Computed values

free-standing Hf0.5Zr0.5O2 slab (parent phase: monoclinic P21/c, orientation: (100), cation layers: 6), Hf and Zr in alternate planes, with 1 × (O replaced by 2 F) on each face per 27 Å² cell
functional: one-shot HSE06 on r2SCAN+rVV10 orbitals and geometries
remark: not checked against measurements; the k-mesh can miss a band edge
depth of the valence band maximum below the higher of the two surface vacuum levels: 9.84 eV
E_vac − E_VBM at the surface with the lower E_vac: 9.73 eV
higher-vacuum-level-side electron affinity: 4.26 eV
electron affinity of the surface with the lower vacuum level: 4.15 eV
theoretical bandgap (counting any surface states): 5.6 eV

unsupported (010) thin film of polar orthorhombic HfO2 (space group Pmn21) with a thickness of 5 metal-atom layers, indexed on a 3.4 × 5.1 × 3.8 Å cell, bare
functional: r2SCAN+rVV10
remark: the same calculation in HSE06 missed its lab check; the k-mesh can miss a band edge
ionisation energy from the bulk band edge (face with the higher vacuum level): 8.43 eV
depth of the bulk valence band maximum below the lower of the two surface vacuum levels: 7.77 eV

free-standing ZrO2 slab (parent phase: monoclinic P21/c, orientation: (111), cation layers: 5), with 1 H2O taken up on each face per 49 Å² cell
functional: one-shot HSE06 on r2SCAN+rVV10 orbitals and geometries
remark: this method missed its lab check; sensitive to the arrangement of H; the k-mesh can miss a band edge
IE from the bulk valence band edge (two-face mean): 7.78 eV